Simulation summary

[r²SCAN+rVV10//PBE0-D3(BJ)] the gas-phase reaction ZrCl4 → ZrCl3 + Cl (remark: not checked against measurements): reaction enthalpy at 298 K = 482.3 kJ mol⁻¹
[r²SCAN ΔSCF on r²SCAN+rVV10 geometries] amorphous SiO2 with 4.1 OH groups/nm², surface O atom (bonded to H and Si, and to B of the adsorbate; donating an H bond to O; 0.2 Å below the adsorbate-free surface's top heavy atom) beside intact adsorbed BF3, at a coverage of 0.69/nm² (remark: its lab check passed, but had no case like this; one small patch, and a learned potential made the glass; the surface is metastable, as it has a lower form; at best metastable, as a reacted form is lower): binding energy Eb of the oxygen 1s level with respect to the vacuum level of the surface without adsorbates (calibrated to one measured line) = 539.81 eV, O 1s binding energy shift relative to the substrate peak = 1.61 eV, initial-state contribution to the O 1s core-level shift relative to the substrate peak = 1.19 eV, final-state contribution to the O 1s core-level shift relative to the substrate peak = 0.42 eV